First-principles data

According to ωB97M-V/SMD//B3LYP-D4 with 12 explicit outer waters, [Ga(H₂O)₆]³⁺(aq) + HS⁻(aq) ⇌ [Ga(HS)(H₂O)₅]²⁺(aq) + H₂O (ligand, in any protonation state: sulfide) (remark: this method missed its lab check; the method's mean absolute error on like measurements is 1.8 log units) has a log10 of the association constant at 25 °C of 5.5 and a standard Gibbs free energy of reaction at 25 °C of -31.2 kJ/mol.

At the ωB97M-V/SMD//B3LYP-D4 with 12 explicit outer waters level, the aqueous complexation reaction [Co(NH₃)(H₂O)₅]2+ + NH₃ = [Co(NH₃)₂(H₂O)₄]2+ + H₂O (remark: this method missed its lab check; the method's mean absolute error on like measurements is 1.8 log units) shows a log10 of the association constant at 25 °C of 3.7 and a standard Gibbs free energy of reaction at 25 °C of -21.3 kJ/mol.

At the PBE0-D3(BJ)/SMD//B3LYP-D4 with no outer waters level, [Ru(H₂O)₆]³⁺(aq) + C₃H₃N₂⁻(aq) ⇌ [Ru(C₃H₄N₂)(OH)(H₂O)₄]²⁺(aq) + H₂O (ligand, in any protonation state: pyrazole) (remark: the same calculation in ωB97M-V/SMD missed its lab check; the method's mean absolute error on like measurements is 8.8 log units) shows a log10 of the association constant at 25 °C of 36.3.

At the PBE0-D3(BJ)/SMD//B3LYP-D4 with no outer waters level, the aqueous complexation reaction [Zn(H₂O)₆]2+ + C₇H₆N₂ = [Zn(C₇H₆N₂)(H₂O)₅]2+ + H₂O (ligand, in any protonation state: benzimidazole) (remark: the same calculation in ωB97M-V/SMD missed its lab check; the method's mean absolute error on like measurements is 8.8 log units) shows a log10 of the association constant at 25 °C of 2.7.